Task: estimate the DFT-PBEsol result for Ti2NbZn in Fm-3m.
Answer: lowest Γ-point phonon frequency excluding acoustic modes (imaginary reported as negative) 175.8 1/cm, dimensionless electron–phonon coupling λel-ph 0.634 and mean free path le of conduction electrons at room temperature 2.455 nm

Q: What does PET-OMat-S (machine-learned potential) give for Cd3Zn3S2Se4 in P3m1 (-0.8% uniaxial strain along [1-100])?
A: The lowest Γ-point phonon frequency excluding acoustic modes (imaginary reported as negative) is 25.90 1/cm.

Task: estimate the DFT-PBEsol result for ordered Cd0.75Mg0.25S0.5Te0.5 in R3m.
Answer: lowest Γ-point phonon frequency excluding acoustic modes (imaginary reported as negative) 24.63 1/cm

Task: estimate the PET-OMat-S (machine-learned potential) result for Ti3Sn in Pm-3m (+0.8% biaxial strain in the (001) plane).
Answer: lowest Γ-point phonon frequency excluding acoustic modes (imaginary reported as negative) 143.4 1/cm

Q: What does DFT-r2SCAN give for Ti3TaNb2W3Al3 in Imm2 (+2% biaxial strain in the (001) plane)?
A: The lowest Γ-point phonon frequency excluding acoustic modes (imaginary reported as negative) is 73.17 1/cm.

Q: What does DFT-r2SCAN give for Cd5MgS4Se2 in P-3m1?
A: The lowest Γ-point phonon frequency excluding acoustic modes (imaginary reported as negative) is 40.71 1/cm.

Task: estimate the DFT-r2SCAN result for ordered Ga0.2Al0.8P0.4As0.6 in I-4m2.
Answer: lowest Γ-point phonon frequency excluding acoustic modes (imaginary reported as negative) 78.53 1/cm

Q: What does DFT-r2SCAN give for NiHgF6 in R-3?
A: The lowest Γ-point phonon frequency excluding acoustic modes (imaginary reported as negative) is 111.2 1/cm, the mean high-frequency relative permittivity is 4.175 and the orientationally averaged refractive index in the long-wavelength limit is 2.043.

Q: What does MACE-MPA-0 (machine-learned potential) give for Mo3N in P6_322?
A: The lowest Γ-point phonon frequency excluding acoustic modes (imaginary reported as negative) is 80.22 1/cm.

Q: What does PET-OMat-S (machine-learned potential) give for DyZr2N3 in P-3m1?
A: The lowest Γ-point phonon frequency excluding acoustic modes (imaginary reported as negative) is 117.8 1/cm.

Task: estimate the DFT-r2SCAN result for Sn3NO4F3 in R3 (at 10 GPa).
Answer: lowest Γ-point phonon frequency excluding acoustic modes (imaginary reported as negative) 45.63 1/cm

Task: estimate the DFT-HSE06 result for CdBe3S3Se in Pmm2 (+1.5% uniaxial strain along [100]).
Answer: lowest Γ-point phonon frequency excluding acoustic modes (imaginary reported as negative) 71.36 1/cm

Task: estimate the r2SCAN+D3(BJ) result for TaMoS3Te in P3m1 (-2% biaxial strain in the (0001) plane).
Answer: lowest Γ-point phonon frequency excluding acoustic modes (imaginary reported as negative) 27.14 1/cm

Q: What does DFT-PBEsol give for BaSrBiI in R3m?
A: The lowest Γ-point phonon frequency excluding acoustic modes (imaginary reported as negative) is 51.85 1/cm.

Task: estimate the DFT-PBEsol result for Pb3ZnS2Se2 in R3m.
Answer: lowest Γ-point phonon frequency excluding acoustic modes (imaginary reported as negative) 24.65 1/cm

Q: What does DFT-r2SCAN give for Al6P5As in P-4m2 (+1.6% uniaxial strain along [001])?
A: The lowest Γ-point phonon frequency excluding acoustic modes (imaginary reported as negative) is 82.68 1/cm, the average lattice thermal conductivity at room temperature is 55.33 W/(m·K), the κ_lat ⊥ c at room temperature is 64.55 W/(m·K), the c-axis component of the lattice thermal conductivity tensor at room temperature is 36.90 W/(m·K) and the mean phonon thermal conductivity κph at room temperature, excluding phonon-isotope scattering is 55.33 W/(m·K).